Simulation summary

amorphous 1:2:1 indium-gallium-zinc oxide, metal with a share of the trapped electrons at an O vacancy holding one H (charge -1; with two electrons trapped on metals)
functional: LAK on r2SCAN geometries
remark: such values missed their lab check; a learned potential made the glass; some sites may ionize in a larger cell; most sites are probably less stable than at charge +1
⁶⁷Zn nuclear quadrupole coupling constant C_Q (mean absolute value, 7 sites with Zn in that position): 21.3 MHz
min abs(C_Q) of ⁶⁷Zn over 7 sites where the atom is Zn: 16.6 MHz
largest absolute ⁶⁷Zn NQCC (C_Q) of 7 sites with Zn in that position: 29.6 MHz
standard deviation (1σ) of the magnitude of the ⁶⁷Zn quadrupolar coupling constant C_Q over 7 Zn sites: 5.7 MHz

GaSb (F-43m) with 6.25% of the Ga atoms replaced by Sn (1.1×10²¹ cm⁻³), periodic dopant array, charge state q = 0, cell fixed to the undoped r2SCAN+rVV10 lattice, no SOC
functional: r2SCAN
remark: not checked against measurements
EV(doped) − EV(undoped) with the host cores aligned: -0.068 eV
spectral weight retained by the valence band edge: 99 %
Sn character of the VBM: 1.5 %
energy shift of the bottom of the conduction band on doping, with the cores of the host atoms lined up: -0.086 eV
band-unfolding weight of the CBM state: 97 %
Sn character of the CBM: 4.3 %

HBr/4H-SiC(112̄0) at 7.5 HBr nm⁻², from the clean surface, reaction HBr(g) → HBr(surface, split or whole), simulation cell with a 1.07 nm² cross-section parallel to the surface
functional: HSE06//r2SCAN+rVV10
remark: r2SCAN+rVV10 missed its lab check on metals
average reaction energy from zero to this coverage: -3.04 eV
mean reaction energy between 3.7 nm⁻² and this coverage: -2.80 eV

hydroxylated (001) face of monoclinic-phase HfO₂ bearing 7.6 bridging OH groups per square nanometer, C atom (bonded to O and 2 C; one of 2 alike) of intact adsorbed acetylacetone (enol), adsorbate coverage of 0.95 per nm²
functional: r2SCAN ΔSCF on r2SCAN+rVV10 geometries
remark: not checked against measurements; at best metastable, as a reacted form is lower
initial-state part of the C 1s shift (relative to C bonded to O and 2 C in gaseous Hacac, C-O 1.25 Å, C-C 1.43 to 1.50 Å): 0.89 eV

Si on Ga's site with added H near the interface of Al2O3 on GaN(0001), 6.1 Å deep in GaN, interface 1, Ga-face (0001) GaN/Al₂O₃
functional: HSE06
remark: one site in one model; not checked against measurements
dissociation energy to interstitial H 5.1 Å inside the GaN, Fermi level at the bottom of the GaN conduction band: 0.56 eV

H_i near the Al₂SiO₅/GaN(0001) interface, site in GaN, distance to interface 1 = 3.9 Å, GaN(0001) of Ga polarity next to Al₂SiO₅, q = +1: bound to 1 N, q = -1: bound to 3 Ga
functional: HSE06
remark: one site in one model; a metastable level; the H stays a proton, with its electrons on the stack's own atoms; its depth differs with its charge; this method missed its lab check
defect transition level (0/-1) above EV of GaN: 2.16 eV
trap level (0/-1) below EC of GaN: 1.05 eV
(0/-1) charge transition level above the VBM of amorphous Al₂SiO₅: 2.94 eV
separation between the amorphous Al₂SiO₅ conduction-band edge and the 0/-1 trap level, EC − Et: 2.77 eV

amorphous InGaZnO₄ cooled from the melt at 3 K/ps, Ga atom (with a share of the trapped electrons; neighbours O at 1.83, 1.84 and 1.93 Å; nearest metal Ga at 2.35 Å; 1.66 Å from the defect) at an O vacancy holding one H (charge -1; as H on metal; the missing O was bonded to 3 Ga; nearest metals Ga at 1.7 Å, Ga at 2.0 Å, Ga at 2.2 Å, Ga at 3.0 Å and Zn at 3.3 Å)
functional: r2SCAN ΔSCF
remark: not checked against measurements; a learned potential made the glass; metals trap two of the electrons, and in HSE06 such forms are almost never as stable as charge +1; without the cell's charged background, about 0.2 eV higher per unit of positive charge
XPS chemical shift ΔEb of the Ga 2p level relative to its mean in the defect-free film: -0.46 eV

diamond-cubic Ge, manganese on a lattice site, at the measured lattice, charge -1, spin 2, about Cs symmetry, nucleus: Ge with 4 Ge at 2.43 to 2.46 Å, 4.02 Å from the atom with the most spin, mean of 2 alike
functional: DD-PBE0 on HSE06 geometries
Voronoi spin population of the atom: 0.014 electrons

Co/Si-terminated CoSi₂(110) with one Si atom 3.8 Å below the surface replaced by S
functional: rev-vdW-DF2
remark: this method missed its lab check on pure metals
S_Si defect formation energy with chemical potentials from gas-phase H₂S minus H₂ for S and the elemental solid for Si: 0.75 eV

amorphous In-Zn oxide (In:Zn = 2:1), Zn atom (bonded to 4 O at 1.92 to 1.99 Å), defect-free, quenched sample 4
functional: LAK on r2SCAN geometries
remark: such values missed their lab check; a learned potential made the glass
⁶⁷Zn C_Q: -8.4 MHz

Ti in P63/mmc, free-standing 2.32 nm thick (0001) film, 10 atomic layers, 300 K, current along [11-20]
functional: PBEsol on rescaled r2SCAN geometries
remark: not checked against measurements; functionals differ widely on its moments
ballistic Landauer conductance per unit width at μ − EF = -0.2 eV: 21.7 G₀/nm
ballistic Landauer conductance per unit width at μ − EF = -0.1 eV: 22.6 G₀/nm
ballistic Landauer conductance per unit width at μ − EF = +0.1 eV: 26.0 G₀/nm
ballistic Landauer conductance per unit width at μ − EF = +0.2 eV: 30.6 G₀/nm

silicon (100)-(2×1) with a single chlorine on each dimer atom, etch step (*O)2(*SiCl)SiCl + Cl(g) → (*O)(*SiCl)SiCl2 + *O• (Cl• breaking the Si-O back bond, from the Si side; O inserted in two of its back bonds), simulation cell with a 1.18 nm² cross-section parallel to the surface
functional: r2SCAN+rVV10
remark: this method missed its lab check on barriers; a lower path may exist; any barrier to the etchant's arrival is left out; its electronic state is in doubt; other bonds change too; semilocal DFT tends to lower or remove radicals' barriers; the saddle covers only a later part of the step; the saddle covers only part of the step
backward reaction barrier: 1.25 eV

HfSSe (S/Hf/Se, bottom to top) atop monolayer ZrS₂, AbC BaC stacking, stacking order: bottom → top, anions: uppercase, in-plane lattices: strained to match
functional: optB86b-vdW
remark: not checked against measurements
VBM energy with the top-side vacuum level set to zero: -5.853 eV
conduction band edge Ec relative to the vacuum level on the upper side: -5.462 eV

the aqueous cleavage of the Si-N bond of Si(NH2)F2-NHSiH3 (a cluster model of silicon nitride) by HF with H3PO4, 3 further explicit waters, etchant at 1 mol/L, its parts already together, associative path
functional: PBE0-D3(BJ)/SMD//B3LYP-D4
remark: this method missed its lab check; no saddle was found, so a constrained structure stands in for it; in ωB97M-V/SMD it lies below a neighboring minimum, so is no barrier from that side
G_rel of the 4th TS (Si–O bond-breaking step, 25 °C, separated reactants as reference): -20.8 kJ/mol

Ru(EtCp)2 adsorbed on a free monolayer of WS2, coverage 0.72 per nm², intact
functional: r2SCAN+rVV10
smallest interatomic distance between non-bonded adsorbate H and surface S atoms: 2.69 Å
largest-magnitude change in Ru-C bond length on adsorption (signed): 0.011 Å

amorphous 1:3:6 indium-gallium-zinc oxide, Zn atom (neighbours O at 1.98, 2.02 and 2.03 Å; H at 1.69 Å; nearest metal Zn at 2.86 Å; 1.69 Å from the defect) at an O vacancy holding one H (charge -1; as H on metal; the missing O was bonded to 1 Ga and 3 Zn; nearest metals Zn at 1.5 Å, Ga at 1.7 Å, Zn at 2.0 Å, Zn at 2.3 Å and Ga at 3.5 Å)
functional: r2SCAN ΔSCF
remark: not checked against measurements; a learned potential made the glass; metals trap two of the electrons, and in HSE06 such forms are almost never as stable as charge +1; without the cell's charged background, about 0.2 eV higher per unit of positive charge
XPS chemical shift ΔEb of the Zn 2p level relative to its mean in the defect-free film: 0.42 eV

amorphous In-Ga oxide (In:Ga = 1:5), Ga atom (bonded to 4 O; 3.39 Å from the defect) at an O vacancy (charge 0; the missing O was bonded to 2 In and 2 Ga; nearest metals Ga at 1.0 Å, Ga at 2.2 Å, In at 2.2 Å, In at 2.8 Å and Ga at 3.2 Å)
functional: r2SCAN
remark: such values missed their lab check; a learned potential made the glass
C_Q(⁷¹Ga): -8.4 MHz
quadrupolar asymmetry parameter ηQ: 0.84

clean Ni(111), ordered monolayer of the carboxylic acid C7HF5O2 (R-COOH → RCOO* + ½ H2, R = pentafluorophenyl)
functional: BEEF-vdW on rev-vdW-DF2 geometries
remark: not checked against measurements; a small difference, which magnifies errors
reaction energy ΔEr per molecule inserted into the monolayer (from 2.75 to 3.21 molecules/nm², negative if downhill): -1.3 eV
reaction energy ΔEr per molecule inserted into the monolayer (from 3.21 to 3.85 molecules/nm², negative if downhill): -1.6 eV

Ir(100) + 27.2 F/nm² (adsorbed on the bare surface), reaction F(g) → F(surface), simulation cell with a 1.18 nm² cross-section parallel to the surface
functional: rev-vdW-DF2//r2SCAN+rVV10
remark: r2SCAN+rVV10 missed its lab check; a rebuilt layer, which a real surface needn't reach
average reaction energy from zero to this coverage: -3.23 eV

hydrogen interstitial near the heterointerface of an amorphous Y₂O₃ film on amorphous SiO₂, 3.7 Å from interface 1 in a-Y₂O₃, bonded to 1 O for q = +1 and to 3 Y for q = -1, EF at the VBM of a-Y₂O₃, relative to H₂ molecules
functional: HISS
remark: one site in one model; includes a wider rearrangement of the stack; its depth differs with its charge; not checked against measurements
defect formation energy E_f for q = -1: 3.79 eV

additional platinum atom in the amorphous Cu₅₀Zr₅₀ matrix, starting positions at the largest voids, after relaxation, mean over sites
functional: r2SCAN
remark: not checked against measurements; a learned potential made the glass; other atoms move most in some hops
E_sol(TS) of the lowest-barrier hop, ref. bulk Pt: -0.95 eV

thermal ALD of RuSi on Ru/Si-terminated CsCl-type RuSi(110) from Ru(C6H6)(chd), then SiCl4, then H2, doses: 10 Pa for 2 s then 100 Pa for 10 s then 100 Pa for 10 s, with 5 s purges, chd: 1,3-cyclohexadiene
functional: a mean-field microkinetic model on r2SCAN+rVV10//rev-vdW-DF2 (worse than guessing on published processes)
remark: this model missed its lab check; growth from the precursor alone may be false; the model has no sink for the precursor's carbon, so any that stays limits growth; some by-products' volatility is assumed; no growth of RuSi; that may be false, as this functional puts deposition too far uphill
net Ru deposition per ALD cycle at 200 °C: 0.00 atoms/nm²
net Si deposition per ALD cycle at 200 °C: 0.00 atoms/nm²

4H-SiC substrate with its polar faces covered by nitrided SiO₂, Si atom (bonded to 3 O at 1.61 to 1.63 Å and 1 Si at 2.36 Å; 1.2 Å from the defect's centre; 4.2 Å into the amorphous SiO2 from the interface at the C face (000-1) of 4H-SiC) at an O vacancy (charge 0; 3.4 Å into the amorphous SiO2 from the interface at the C face (000-1) of 4H-SiC) in a stack
functional: PBEsol ΔSCF on HSE06 geometries
remark: atoms' shifts narrowly missed their lab check; one small model of the interface; the frozen core made Si's shifts 12% too large in test molecules
Si 2p core-level shift relative to the same atom in the defect-free structure: -0.45 eV
Si 2p ΔBE, initial-state part (with defect minus without, same atom): -0.05 eV
final-state relaxation contribution to the Si 2p BE shift vs. the same atom with no defect: -0.40 eV

clean GaAs(110) surface, etch step (*As)2(*AsH)GaF → the surface without it + GaF(g) (GaF leaving; once the site has reacted with 1 HF), computational cell spanning 1.35 nm² in the surface plane
functional: RPBE//r2SCAN+rVV10
remark: not checked against measurements; it's only for a move to another site
ΔEr with products still adsorbed: 1.07 eV

Ga-Zn-O in the amorphous phase (Ga:Zn at. ratio 2:1), O atom (neighbours Ga at 1.86 Å (which has 4 O), Ga at 1.89 Å (4 O), Ga at 1.90 Å (4 O)), sample 8, generated by quenching, no defect introduced, smeared by 1 eV, energy axis anchored to the peak position measured for ZnO
functional: r2SCAN with half a core hole
remark: such values missed their lab check; a learned potential made the glass
O K-edge XANES onset energy at σ = 0.25 Mb: 533.18 eV
absorption-weighted mean photon energy ⟨E⟩ at the O K edge from 528 to 548 eV: 539.55 eV
X-ray absorption peak energy Ep (O K edge, 1st of 3 peaks): 534.7 eV
photon energy of O K-edge absorption peak 2 of 3: 538.8 eV
O K-edge absorption peak energy (3rd of 3 peaks): 546.5 eV

amorphous 2:3:1 indium-gallium-zinc oxide, O atom (bonded to 2 In, 1 Ga and 1 Zn; 2.57 Å from the defect) at interstitial H (charge -1; as H on metal; nearest metals In at 1.8 Å, Zn at 1.9 Å, Ga at 2.3 Å, In at 2.6 Å and In at 3.5 Å)
functional: HSE06 on r2SCAN geometries
remark: such values missed their lab check; a learned potential made the glass; usually not the lowest form at this charge; includes a lasting rearrangement of the glass
nuclear quadrupole coupling constant C_Q of ¹⁷O: -2.04 MHz

gas-phase oxygen atom transfer (OAT) reaction of RhCl(PF₃)₂ with N₂O forming RhOCl(PF₃)₂ and N₂
functional: ωB97M-V//ωB97X-D3(BJ)
remark: this method missed its lab check on transition metals' reaction enthalpies; a species has a lower, rearranged form
enthalpy of reaction at 298 K: -71.0 kJ/mol
Gibbs free energy of the products relative to the reactants at 100 °C and 1 bar: -75.9 kJ/mol
Gibbs free energy of the products relative to the reactants at 200 °C and 1 bar: -77.1 kJ/mol
Gibbs free energy of the products relative to the reactants at 300 °C and 1 bar: -78.5 kJ/mol
Gibbs free energy of the products relative to the reactants at 400 °C and 1 bar: -79.9 kJ/mol

vacancy-compensated Al-doped Pca2₁ Hf₀.₅Zr₀.₅O₂, Al on 6.25% of cation sites and vacancies on 1.56% of O sites, (001) film, +1% biaxial strain, Hf₁₅Zr₁₅Al₂O₆₃ SQS cell, homogeneous polarization switching via Pbcm with O crossing the cation planes
functional: LDA
remark: not checked against measurements
transition-state energy for polarization switching, relative to the initial polar state: 144.2 meV per formula unit
energy difference between the reversed and initial states at fixed dopant positions: 10.6 meV per formula unit
switched charge density along c divided by two (Ps): 71.6 μC/cm2

thermal ALD of Cu on Cu(111) from Cu(hfac)2, then Zn(C₂H₅)₂, doses: 10 Pa for 2 s then 100 Pa for 10 s, with 5 s purges, hfac: hexafluoroacetylacetonate
functional: a mean-field microkinetic model on optB88-vdW//rev-vdW-DF2 (worse than guessing on published processes)
remark: this model missed its lab check; the window may not be saturated; the precursor already loosens a ligand as it lands; the model has no sink for the precursor's carbon, so any that stays limits growth; no sign that the precursor is stable
highest temperature of the ALD window, scanned from 50 to 400 °C: 50 °C

isolated Hf adatom on Al(111)
functional: PBEsol
remark: the same calculation in r2SCAN+rVV10 missed its lab check on metal adatoms
ΔE_ads from the free atom (negative = exothermic): -4.624 eV

Pd₂Si in P6̄2m, No. 189, migration of the gold interstitial
functional: PBEsol on r2SCAN geometries
remark: not checked against measurements; the whole cell distorts, so it may depend on the cell's size
Em in the (001) plane: 3.61 eV
Em (3D), upper bound: 3.72 eV
dissolution energy of Au at the rate-limiting saddle point (reference: bulk gold): 4.49 eV

freestanding ZrO₂ membrane with (1̄11) faces and 6 cation layers, derived from the monoclinic P21/c polymorph, 2 substitutional Lu (surface-layer Zr site) and 1 V_O per 44 Å² supercell, clean slab
functional: r2SCAN+rVV10
remark: not checked against measurements
mean Δ bond vector, doped vs undoped, in cation layer 1 from the dopant-side face: 0.41 Å
mean Δ bond vector, doped vs undoped, in cation layer 2 from the dopant-side face: 0.07 Å
mean Δ bond vector, doped vs undoped, in cation layer 3 from the dopant-side face: 0.02 Å
mean Δ bond vector, doped vs undoped, in cation layer 4 from the dopant-side face: 0.01 Å
mean Δ bond vector, doped vs undoped, in cation layer 5 from the dopant-side face: 0.00 Å
mean Δ bond vector, doped vs undoped, in cation layer 6 from the dopant-side face: 0.00 Å